Computed values

When Ru5Ni2Si2Ge2 (space group P3m1) is calculated with DFT-PBEsol, the formation energy is -0.24 eV per atom.

We ran DFT-PBEsol on KGdTe2 (space group R-3m) and found that its shear modulus (Hill average) is 17.24 GPa, its Young's modulus (Hill average) is 43.15 GPa, its elastic constant C11 is 55.50 GPa, its elastic constant C12 is 15.19 GPa, its elastic constant C13 is 18.70 GPa and its elastic constant C33 is 44.70 GPa.

We ran DFT-r2SCAN on SrRu2S6 (space group P-31m) and found that its shear modulus (Hill average) is 54.59 GPa, its Young's modulus (Hill average) is 138.2 GPa, its elastic constant C11 is 184.4 GPa, its elastic constant C12 is 91.08 GPa, its elastic constant C13 is 57.75 GPa and its elastic constant C33 is 128.3 GPa.

When Ta3CoBi (space group P21/m) is calculated with SG4, the volume is 18.1 Å³ per atom.